| formula | space group | theory | result |
|---|---|---|---|
| Ca2Cu2Ga | Immm | r²SCAN | plasma frequency 4.43 eV; square root of the mean-square Fermi velocity 6.15 ×10⁵ m/s; product of electrical resistivity ρ and carrier mean free path λ 16.7 ×10⁻¹⁶ Ω m²; lowest plasma frequency ω_p 2.68 eV; max. plasma freq. 5.81 eV; ρλ along the most favorable axis 10.8 ×10⁻¹⁶ Ω m² |
| B2 YRh | Pm-3m | r²SCAN | plasma frequency 4.51 eV; square root of the mean-square Fermi velocity 5.83 ×10⁵ m/s; product of electrical resistivity ρ and carrier mean free path λ 15.1 ×10⁻¹⁶ Ω m² |
| Hf2Ir2Au | P4/mbm | r²SCAN | plasma frequency 4.08 eV; square root of the mean-square Fermi velocity 4.66 ×10⁵ m/s; product of electrical resistivity ρ and carrier mean free path λ 15.2 ×10⁻¹⁶ Ω m²; lowest plasma frequency ω_p 3.63 eV; max. plasma freq. 4.29 eV; ρλ along the most favorable axis 14.0 ×10⁻¹⁶ Ω m² |
| Rh6Al2B | No. 225 | r²SCAN | plasma frequency 5.02 eV; square root of the mean-square Fermi velocity 4.70 ×10⁵ m/s; product of electrical resistivity ρ and carrier mean free path λ 9.60 ×10⁻¹⁶ Ω m² |
| Ca2Rh2Ge | Fdd2 | r²SCAN | plasma frequency 2.80 eV; square root of the mean-square Fermi velocity 3.99 ×10⁵ m/s; product of electrical resistivity ρ and carrier mean free path λ 26.3 ×10⁻¹⁶ Ω m²; lowest plasma frequency ω_p 2.05 eV; max. plasma freq. 3.82 eV; ρλ along the most favorable axis 15.2 ×10⁻¹⁶ Ω m² |
| Hf2Co3CuAl2 | No. 156 | r²SCAN | plasma frequency 2.36 eV; square root of the mean-square Fermi velocity 2.42 ×10⁵ m/s; product of electrical resistivity ρ and carrier mean free path λ 23.0 ×10⁻¹⁶ Ω m²; lowest plasma frequency ω_p 1.63 eV; max. plasma freq. 2.65 eV; ρλ along the most favorable axis 18.4 ×10⁻¹⁶ Ω m² |
| HfZnIn | No. 187 | r²SCAN | plasma frequency 3.89 eV; square root of the mean-square Fermi velocity 5.96 ×10⁵ m/s; product of electrical resistivity ρ and carrier mean free path λ 20.7 ×10⁻¹⁶ Ω m²; lowest plasma frequency ω_p 2.75 eV; max. plasma freq. 5.51 eV; ρλ along the most favorable axis 10.9 ×10⁻¹⁶ Ω m² |
| VMnPd2 | No. 123 | r²SCAN | plasma frequency 4.14 eV; square root of the mean-square Fermi velocity 3.72 ×10⁵ m/s; product of electrical resistivity ρ and carrier mean free path λ 12.4 ×10⁻¹⁶ Ω m²; lowest plasma frequency ω_p 4.02 eV; max. plasma freq. 4.38 eV; ρλ along the most favorable axis 10.7 ×10⁻¹⁶ Ω m² |
| Sc3Au4Si4 | No. 71 | r²SCAN | plasma frequency 2.71 eV; square root of the mean-square Fermi velocity 4.72 ×10⁵ m/s; product of electrical resistivity ρ and carrier mean free path λ 35.1 ×10⁻¹⁶ Ω m²; lowest plasma frequency ω_p 1.92 eV; max. plasma freq. 3.62 eV; ρλ along the most favorable axis 22.1 ×10⁻¹⁶ Ω m² |
| K2ScPaTe4 | No. 10 | r²SCAN+rVV10 | plasma frequency 0.93 eV; square root of the mean-square Fermi velocity 1.96 ×10⁵ m/s; product of electrical resistivity ρ and carrier mean free path λ 116 ×10⁻¹⁶ Ω m²; lowest plasma frequency ω_p 0.14 eV; max. plasma freq. 1.37 eV; ρλ along the most favorable axis 59.6 ×10⁻¹⁶ Ω m² |
| Sc3IrB7 | No. 63 | r²SCAN | plasma frequency 2.48 eV; square root of the mean-square Fermi velocity 3.28 ×10⁵ m/s; product of electrical resistivity ρ and carrier mean free path λ 27.4 ×10⁻¹⁶ Ω m²; lowest plasma frequency ω_p 2.11 eV; max. plasma freq. 2.89 eV; ρλ along the most favorable axis 20.7 ×10⁻¹⁶ Ω m² |
| SrPd3As2 | No. 12 | r²SCAN | plasma frequency 2.56 eV; square root of the mean-square Fermi velocity 3.29 ×10⁵ m/s; product of electrical resistivity ρ and carrier mean free path λ 27.2 ×10⁻¹⁶ Ω m²; lowest plasma frequency ω_p 1.97 eV; max. plasma freq. 3.22 eV; ρλ along the most favorable axis 18.7 ×10⁻¹⁶ Ω m² |
| La2AsBr2 | P-3m1 | r²SCAN+rVV10 | plasma frequency 2.85 eV; square root of the mean-square Fermi velocity 5.48 ×10⁵ m/s; product of electrical resistivity ρ and carrier mean free path λ 33.5 ×10⁻¹⁶ Ω m²; lowest plasma frequency ω_p 0.54 eV; max. plasma freq. 3.47 eV; ρλ along the most favorable axis 22.6 ×10⁻¹⁶ Ω m² |
| La2Pd4CuAs3 | P-4m2 | r²SCAN | plasma frequency 3.47 eV; square root of the mean-square Fermi velocity 5.01 ×10⁵ m/s; product of electrical resistivity ρ and carrier mean free path λ 21.2 ×10⁻¹⁶ Ω m²; lowest plasma frequency ω_p 1.97 eV; max. plasma freq. 4.01 eV; ρλ along the most favorable axis 15.9 ×10⁻¹⁶ Ω m² |
| SrIrPt | No. 74 | r²SCAN | plasma frequency 4.01 eV; square root of the mean-square Fermi velocity 4.94 ×10⁵ m/s; product of electrical resistivity ρ and carrier mean free path λ 16.8 ×10⁻¹⁶ Ω m²; lowest plasma frequency ω_p 3.49 eV; max. plasma freq. 4.75 eV; ρλ along the most favorable axis 12.2 ×10⁻¹⁶ Ω m² |
| ZrTa2 | No. 227 | r²SCAN | plasma frequency 4.26 eV; square root of the mean-square Fermi velocity 2.73 ×10⁵ m/s; product of electrical resistivity ρ and carrier mean free path λ 8.18 ×10⁻¹⁶ Ω m²; transport spin polarization P_t -12 % |
| Ag2ZnAl | No. 8 | r²SCAN | plasma frequency 7.56 eV; square root of the mean-square Fermi velocity 12.4 ×10⁵ m/s; product of electrical resistivity ρ and carrier mean free path λ 11.1 ×10⁻¹⁶ Ω m²; lowest plasma frequency ω_p 7.36 eV; max. plasma freq. 7.93 eV; ρλ along the most favorable axis 10.3 ×10⁻¹⁶ Ω m² |
| Hf2Pd3Pt3 | No. 47 | r²SCAN | plasma frequency 2.41 eV; square root of the mean-square Fermi velocity 6.29 ×10⁵ m/s; product of electrical resistivity ρ and carrier mean free path λ 61.0 ×10⁻¹⁶ Ω m²; lowest plasma frequency ω_p 2.31 eV; max. plasma freq. 2.51 eV; ρλ along the most favorable axis 58.3 ×10⁻¹⁶ Ω m² |
| Mg2TiPd9 | No. 123 | r²SCAN | plasma frequency 4.29 eV; square root of the mean-square Fermi velocity 3.55 ×10⁵ m/s; product of electrical resistivity ρ and carrier mean free path λ 11.5 ×10⁻¹⁶ Ω m²; lowest plasma frequency ω_p 3.24 eV; max. plasma freq. 4.72 eV; ρλ along the most favorable axis 9.97 ×10⁻¹⁶ Ω m² |
| Y4Sc3Pd2 | No. 12 | r²SCAN | plasma frequency 1.58 eV; square root of the mean-square Fermi velocity 1.47 ×10⁵ m/s; product of electrical resistivity ρ and carrier mean free path λ 32.6 ×10⁻¹⁶ Ω m²; lowest plasma frequency ω_p 1.07 eV; max. plasma freq. 2.15 eV; ρλ along the most favorable axis 20.3 ×10⁻¹⁶ Ω m² |
| ScCuSi2 | No. 63 | r²SCAN | plasma frequency 3.29 eV; square root of the mean-square Fermi velocity 5.80 ×10⁵ m/s; product of electrical resistivity ρ and carrier mean free path λ 28.3 ×10⁻¹⁶ Ω m²; lowest plasma frequency ω_p 2.13 eV; max. plasma freq. 4.42 eV; ρλ along the most favorable axis 16.6 ×10⁻¹⁶ Ω m² |
| Pd7Te4 | No. 18 | r²SCAN | plasma frequency 2.20 eV; square root of the mean-square Fermi velocity 2.83 ×10⁵ m/s; product of electrical resistivity ρ and carrier mean free path λ 30.8 ×10⁻¹⁶ Ω m²; lowest plasma frequency ω_p 2.08 eV; max. plasma freq. 2.28 eV; ρλ along the most favorable axis 29.2 ×10⁻¹⁶ Ω m² |
| Ti2MoS4 | C2/m | r²SCAN | plasma frequency 0.99 eV; square root of the mean-square Fermi velocity 1.48 ×10⁵ m/s; product of electrical resistivity ρ and carrier mean free path λ 80.4 ×10⁻¹⁶ Ω m²; lowest plasma frequency ω_p 0.58 eV; max. plasma freq. 1.21 eV; ρλ along the most favorable axis 56.8 ×10⁻¹⁶ Ω m² |
| Ba4SrIn5Sn | No. 187 | r²SCAN | plasma frequency 1.94 eV; square root of the mean-square Fermi velocity 4.15 ×10⁵ m/s; product of electrical resistivity ρ and carrier mean free path λ 57.3 ×10⁻¹⁶ Ω m²; lowest plasma frequency ω_p 1.60 eV; max. plasma freq. 2.10 eV; ρλ along the most favorable axis 50.0 ×10⁻¹⁶ Ω m² |
| Pd4Au3 | No. 71 | r²SCAN | plasma frequency 5.37 eV; square root of the mean-square Fermi velocity 4.18 ×10⁵ m/s; product of electrical resistivity ρ and carrier mean free path λ 9.68 ×10⁻¹⁶ Ω m²; lowest plasma frequency ω_p 4.71 eV; max. plasma freq. 5.81 eV; ρλ along the most favorable axis 7.03 ×10⁻¹⁶ Ω m² |
| TiNb2V | No. 123 | r²SCAN | plasma frequency 5.35 eV; square root of the mean-square Fermi velocity 4.00 ×10⁵ m/s; product of electrical resistivity ρ and carrier mean free path λ 7.17 ×10⁻¹⁶ Ω m²; lowest plasma frequency ω_p 5.28 eV; max. plasma freq. 5.39 eV; ρλ along the most favorable axis 7.09 ×10⁻¹⁶ Ω m² |
| Ra2YIrO6 | No. 225 | r²SCAN | plasma frequency 1.50 eV; square root of the mean-square Fermi velocity 2.02 ×10⁵ m/s; product of electrical resistivity ρ and carrier mean free path λ 48.4 ×10⁻¹⁶ Ω m²; transport spin polarization P_t -100 % |
| BaAu2Ga3 | P6/mmm | r²SCAN | plasma frequency 6.15 eV; square root of the mean-square Fermi velocity 9.24 ×10⁵ m/s; product of electrical resistivity ρ and carrier mean free path λ 12.5 ×10⁻¹⁶ Ω m²; lowest plasma frequency ω_p 5.93 eV; max. plasma freq. 6.57 eV; ρλ along the most favorable axis 11.8 ×10⁻¹⁶ Ω m² |
| YSc3Ni8 | No. 156 | r²SCAN | plasma frequency 2.35 eV; square root of the mean-square Fermi velocity 2.03 ×10⁵ m/s; product of electrical resistivity ρ and carrier mean free path λ 21.7 ×10⁻¹⁶ Ω m²; lowest plasma frequency ω_p 2.02 eV; max. plasma freq. 2.91 eV; ρλ along the most favorable axis 14.9 ×10⁻¹⁶ Ω m² |
| Mg2Ni4Ga3 | Cmce | r²SCAN | plasma frequency 4.00 eV; square root of the mean-square Fermi velocity 4.29 ×10⁵ m/s; product of electrical resistivity ρ and carrier mean free path λ 14.2 ×10⁻¹⁶ Ω m²; lowest plasma frequency ω_p 3.61 eV; max. plasma freq. 4.51 eV; ρλ along the most favorable axis 11.4 ×10⁻¹⁶ Ω m² |
| Ag2Au8Bi | No. 12 | r²SCAN | plasma frequency 5.26 eV; square root of the mean-square Fermi velocity 8.92 ×10⁵ m/s; product of electrical resistivity ρ and carrier mean free path λ 16.7 ×10⁻¹⁶ Ω m²; lowest plasma frequency ω_p 4.81 eV; max. plasma freq. 6.05 eV; ρλ along the most favorable axis 13.1 ×10⁻¹⁶ Ω m² |
| La3ZnIn2 | No. 164 | r²SCAN | plasma frequency 2.63 eV; square root of the mean-square Fermi velocity 2.92 ×10⁵ m/s; product of electrical resistivity ρ and carrier mean free path λ 27.3 ×10⁻¹⁶ Ω m²; lowest plasma frequency ω_p 2.58 eV; max. plasma freq. 2.72 eV; ρλ along the most favorable axis 25.0 ×10⁻¹⁶ Ω m² |